Ti(CH$_{3}$)Cl$_{3}$* dissociation to Ti(CH$_{3}$)Cl$_{2}$* and Cl* on N(CH$_{3}$)$_{2}$-precovered (3.7 nm⁻²), Si-terminated C54-TiSi$_{2}$(111) (1.36 nm² of surface per periodic cell) was studied in rev-vdW-DF2 (remark: the barrier may be far too high, as the path may not begin at the reactant's lowest pose; the saddle has no imaginary mode on a rigid slab; the surface itself rearranges; the layer rearranges into a higher form than its reference, and a lower one may exist), where its d(Ti–Cl) at the transition state for the bond being cleaved equals 3.49 Å, its transition-state net Bader charge of the adsorbate equals -0.73 e and its ZPE(TS) − ZPE(reactant state) equals 0.02 eV.